Calculated properties

Compound & Symmetry & Theory & CIE L* & CIE 1976 a* coordinate & CIE b* & Chroma (C*$_{ab}$) \\
\hline
hexagonal Pd$_{2}$Si & - & DFT (r2SCAN) & 77 & 0.00 & -5 & 5 \\
Ba2Pd3CuGa4 & P-4m2 & DFT (r2SCAN) & 87 & -7 & 13 & 15 \\
CaRh2Ge & P63/mmc & DFT (r2SCAN) & 83 & -4 & 7 & 8 \\
tetragonal CaNi$_{4}$Sn$_{2}$ & #140 & DFT (r2SCAN) & 69 & 3 & 2 & 3 \\
CaLaMg2Ge2 & P-3m1 & DFT (r2SCAN) & 74 & -1 & 0.00 & 1 \\
CuPd₃SrB & P6/mmm, #191 & DFT (r2SCAN) & 81 & 0.00 & 3 & 3 \\
tetragonal Nb$_{4}$WGe$_{3}$ & #140 & DFT (r2SCAN) & 79 & 1 & 3 & 3 \\
SrMgIn2Ga & I-4m2 & DFT (r2SCAN) & 83 & -1 & 4 & 4 \\